Computed values

DFT-r2SCAN run on mercury(II) molybdate (space group C2/c), (100) biaxial strain, ε = -2.4% (remark: without LO-TO splitting) finished: highest Γ-point phonon frequency = 926 cm-1
DFT-PBEsol run on Cd5S2Se3 (space group Imm2) (remark: without LO-TO splitting) finished: highest Γ-point phonon frequency = 285 cm-1